DFT (r2SCAN) run on Hf2Cu3 (space group I4/mmm) finished: ⟨V_Bader⟩(Hf) = 14.8 Å³, ⟨V_Bader⟩(Cu) = 16.1 Å³
DFT (r2SCAN) run on Zr(PO4)F (space group C2/c) finished: ⟨V_Bader⟩(Zr) = 10.1 Å³, ⟨V_Bader⟩(P) = 2.7 Å³, ⟨V_Bader⟩(O) = 17.2 Å³, ⟨V_Bader⟩(F) = 15.6 Å³
DFT (r2SCAN) run on Ga1 Nb4 Zn1 (space group P4/mcc, #124) finished: ⟨V_Bader⟩(Nb) = 17.2 Å³, ⟨V_Bader⟩(Zn) = 15.6 Å³, ⟨V_Bader⟩(Ga) = 16.9 Å³
r2SCAN+rVV10 run on C12H7N2O7Pr (space group Cc, #9) finished: ⟨V_Bader⟩(Pr) = 17.2 Å³, ⟨V_Bader⟩(C) = 8.4 Å³, ⟨V_Bader⟩(O) = 16.4 Å³, ⟨V_Bader⟩(N) = 12.1 Å³, ⟨V_Bader⟩(H) = 4.2 Å³
DFT (r2SCAN) run on Ag5 Te4 (space group P-1, #2) finished: ⟨V_Bader⟩(Ag) = 20.4 Å³, ⟨V_Bader⟩(Te) = 29.9 Å³
DFT (r2SCAN) run on ZrIrPt2 (space group P4/mmm) finished: ⟨V_Bader⟩(Zr) = 11.2 Å³, ⟨V_Bader⟩(Ir) = 17.6 Å³, ⟨V_Bader⟩(Pt) = 17.5 Å³
DFT (r2SCAN) run on La1 Pt3 Sn1 (space group P4mm, #99) finished: ⟨V_Bader⟩(La) = 20.8 Å³, ⟨V_Bader⟩(Pt) = 21.9 Å³, ⟨V_Bader⟩(Sn) = 20.8 Å³
r2SCAN+U run on CeAmZr2O7 (space group Imma) finished: ⟨V_Bader⟩(Ce) = 17.4 Å³, ⟨V_Bader⟩(Am) = 17.7 Å³, ⟨V_Bader⟩(Zr) = 10.1 Å³, ⟨V_Bader⟩(O) = 14.0 Å³
r2SCAN+rVV10 run on Cs2 Hg1 Si1 Te4 (space group I-42m, #121) finished: ⟨V_Bader⟩(Cs) = 35.6 Å³, ⟨V_Bader⟩(Hg) = 29.2 Å³, ⟨V_Bader⟩(Si) = 16.7 Å³, ⟨V_Bader⟩(Te) = 45.7 Å³
DFT (r2SCAN) run on TaNbPt14 (space group P4/mmm) finished: ⟨V_Bader⟩(Ta) = 11.3 Å³, ⟨V_Bader⟩(Nb) = 11.2 Å³, ⟨V_Bader⟩(Pt) = 16.1 Å³
r2SCAN+rVV10 run on In1 S2 Zr1 (space group R-3m, #166) finished: ⟨V_Bader⟩(In) = 31.9 Å³, ⟨V_Bader⟩(Zr) = 12.4 Å³, ⟨V_Bader⟩(S) = 26.4 Å³
r2SCAN+rVV10 run on Au4 Sb4 Sr3 (space group Immm, #71) finished: ⟨V_Bader⟩(Sr) = 20.2 Å³, ⟨V_Bader⟩(Au) = 29.3 Å³, ⟨V_Bader⟩(Sb) = 29.8 Å³
DFT (r2SCAN) run on Ba3 Pt2 Zn4 (space group C2/m, #12) finished: ⟨V_Bader⟩(Ba) = 28.5 Å³, ⟨V_Bader⟩(Pt) = 30.9 Å³, ⟨V_Bader⟩(Zn) = 22.1 Å³
DFT (r2SCAN) run on Au1 In2 Y1 (space group I4/mmm, #139) finished: ⟨V_Bader⟩(Y) = 16.0 Å³, ⟨V_Bader⟩(Au) = 25.0 Å³, ⟨V_Bader⟩(In) = 25.5 Å³
DFT (r2SCAN) run on B5 I1 Mg8 N10 (space group Imma, #74) finished: ⟨V_Bader⟩(Mg) = 5.7 Å³, ⟨V_Bader⟩(B) = 3.3 Å³, ⟨V_Bader⟩(N) = 23.9 Å³, ⟨V_Bader⟩(I) = 52.4 Å³
DFT (r2SCAN) run on Mg14 Zn1 Zr1 (space group P-6m2, #187) finished: ⟨V_Bader⟩(Mg) = 16.2 Å³, ⟨V_Bader⟩(Zr) = 80.0 Å³, ⟨V_Bader⟩(Zn) = 40.5 Å³
DFT (r2SCAN) run on Ag6In3Ga2 (space group P-1) finished: ⟨V_Bader⟩(Ag) = 19.7 Å³, ⟨V_Bader⟩(In) = 21.5 Å³, ⟨V_Bader⟩(Ga) = 17.4 Å³
DFT (r2SCAN) run on Au1 La1 Mg1 Zn1 (space group F-43m, #216) finished: ⟨V_Bader⟩(La) = 22.0 Å³, ⟨V_Bader⟩(Mg) = 8.0 Å³, ⟨V_Bader⟩(Au) = 34.1 Å³, ⟨V_Bader⟩(Zn) = 25.9 Å³
DFT (r2SCAN) run on Cr1 Na4 Sc3 Se8 (space group R-3m, #166) finished: ⟨V_Bader⟩(Na) = 9.4 Å³, ⟨V_Bader⟩(Sc) = 10.7 Å³, ⟨V_Bader⟩(Cr) = 11.3 Å³, ⟨V_Bader⟩(Se) = 34.7 Å³
DFT (r2SCAN) run on B1 Gd3 S6 (space group Cmc21, #36) finished: ⟨V_Bader⟩(Gd) = 16.9 Å³, ⟨V_Bader⟩(B) = 4.2 Å³, ⟨V_Bader⟩(S) = 27.7 Å³
DFT (r2SCAN) run on Mn4 Ta5 W1 (space group P4/mmm, #123) finished: ⟨V_Bader⟩(Ta) = 14.6 Å³, ⟨V_Bader⟩(W) = 18.2 Å³, ⟨V_Bader⟩(Mn) = 14.0 Å³
DFT (r2SCAN) run on Al2 Ni1 S4 (space group Imma, #74) finished: ⟨V_Bader⟩(Ni) = 13.2 Å³, ⟨V_Bader⟩(Al) = 4.5 Å³, ⟨V_Bader⟩(S) = 25.0 Å³
DFT (r2SCAN) run on Co6 Nb2 Ta5 (space group R-3m, #166) finished: ⟨V_Bader⟩(Ta) = 15.2 Å³, ⟨V_Bader⟩(Nb) = 14.6 Å³, ⟨V_Bader⟩(Co) = 13.1 Å³
DFT (r2SCAN) run on Ag1 Co3 Pd2 Se8 (space group R3m, #160) finished: ⟨V_Bader⟩(Ag) = 21.6 Å³, ⟨V_Bader⟩(Co) = 10.4 Å³, ⟨V_Bader⟩(Pd) = 19.2 Å³, ⟨V_Bader⟩(Se) = 22.3 Å³
r2SCAN+rVV10 run on Rb2CeAcSe4 (space group P2/m) finished: ⟨V_Bader⟩(Rb) = 29.4 Å³, ⟨V_Bader⟩(Ce) = 22.0 Å³, ⟨V_Bader⟩(Ac) = 26.0 Å³, ⟨V_Bader⟩(Se) = 42.2 Å³
r2SCAN+U run on Cs2UI4Br2 (space group P-1) finished: ⟨V_Bader⟩(Cs) = 42.5 Å³, ⟨V_Bader⟩(U) = 21.2 Å³, ⟨V_Bader⟩(I) = 54.0 Å³, ⟨V_Bader⟩(Br) = 42.6 Å³
r2SCAN+rVV10 run on S1 Se1 Sn1 (space group Pmn21, #31) finished: ⟨V_Bader⟩(Sn) = 15.5 Å³, ⟨V_Bader⟩(Se) = 30.5 Å³, ⟨V_Bader⟩(S) = 28.6 Å³
DFT (r2SCAN) run on Al1 Ni2 (space group Pnma, #62) finished: ⟨V_Bader⟩(Ni) = 14.3 Å³, ⟨V_Bader⟩(Al) = 5.3 Å³
DFT (r2SCAN) run on Ca1 Cu2 In3 (space group P6/mmm, #191) finished: ⟨V_Bader⟩(Ca) = 16.0 Å³, ⟨V_Bader⟩(Cu) = 17.9 Å³, ⟨V_Bader⟩(In) = 25.0 Å³
r2SCAN+rVV10 run on C6H10AuCl (space group P41) finished: ⟨V_Bader⟩(Au) = 25.9 Å³, ⟨V_Bader⟩(C) = 10.3 Å³, ⟨V_Bader⟩(H) = 6.6 Å³, ⟨V_Bader⟩(Cl) = 31.7 Å³
DFT (r2SCAN) run on MnRh3In2 (space group P-3m1) finished: ⟨V_Bader⟩(Mn) = 11.1 Å³, ⟨V_Bader⟩(Rh) = 17.9 Å³, ⟨V_Bader⟩(In) = 14.6 Å³
r2SCAN+rVV10 run on I4 In1 Li1 Na2 (space group Cmcm, #63) finished: ⟨V_Bader⟩(Na) = 10.2 Å³, ⟨V_Bader⟩(Li) = 3.9 Å³, ⟨V_Bader⟩(In) = 32.8 Å³, ⟨V_Bader⟩(I) = 54.1 Å³